InAu$_4$La (No. 216); DFT-PBEsol; Poisson's ratio (Voigt–Reuss–Hill average) 0.402; polycrystalline longitudinal elastic wave velocity v$_l$ 3.268 km s⁻¹; shear sound speed (polycrystalline) 1.321 km s⁻¹; Debye temperature from elastic constants 162.4 K
Ag$_2$Zn$_2$FeHf (No. 44), superlattice with a 1 + 1 repeat; DFT-PBEsol; Poisson's ratio (Voigt–Reuss–Hill average) 0.310; polycrystalline longitudinal elastic wave velocity v$_l$ 4.514 km s⁻¹; shear sound speed (polycrystalline) 2.368 km s⁻¹; Debye temperature from elastic constants 315.5 K
MnRb$_2$Br$_2$Cl$_2$ (No. 139), superlattice with a 1 + 1 repeat; DFT (LDA) (remark: not the ground state); Poisson's ratio (Voigt–Reuss–Hill average) 0.368; polycrystalline longitudinal elastic wave velocity v$_l$ 3.268 km s⁻¹; shear sound speed (polycrystalline) 1.491 km s⁻¹; Debye temperature from elastic constants 164.5 K
InNi$_4$Sb (No. 216); MACE-MPA-0 (machine-learned potential); Poisson's ratio (Voigt–Reuss–Hill average) 0.436; polycrystalline longitudinal elastic wave velocity v$_l$ 4.075 km s⁻¹; shear sound speed (polycrystalline) 1.376 km s⁻¹; Debye temperature from elastic constants 191.3 K